Simulation summary

formula	symmetry	case	method	defect formation energy [eV]
Ta-Co-Al compound Ta₂CoAl₃	P6₃/mmc	V_Al[0], 36-atom cell, chemical potentials of the pure elements	PBEsol	3.02